According to HSE06 hybrid DFT, a missing N atom adjacent to C replacing B in h-BN (at the measured lattice, charge +1, spin 1/2, about C2v symmetry, nucleus: B with 3 N at 1.44 to 1.50 Å, 2.45 Å from the atom with the most spin, mean of 2 alike) has a C_Q(¹¹B) of 3.62 MHz, a η_Q of 0.40, an atomic spin population (Voronoi partitioning) of 0.008 electrons, an integrated s spin density inside the atomic PAW sphere of 0.002 electrons and a p-orbital spin population in the atom's PAW sphere of 0.007 electrons.